First-principles data

When the W_Hf substitutional defect near the interface of amorphous HfO₂ on 1L WSe₂ (1.8 Å from interface 1 in a-HfO₂, coordinated by 5 O) is calculated with HSE06+D3(BJ) (remark: one site in one model; this method missed its lab check), the isotropic hyperfine coupling constant A_iso of the 183W nucleus with the most spin density, charge state 0 is 19.4 MHz.
When a Se vacancy with added F near the interface of amorphous Al2O3 on monolayer WSe2 (1.6 Å into the monolayer WSe2 from interface 1) is calculated with HSE06+D3(BJ) (remark: one site in one model; this method missed its lab check), the isotropic hyperfine coupling constant A_iso of the 183W nucleus with the most spin density, charge state 0 is 8.5 MHz.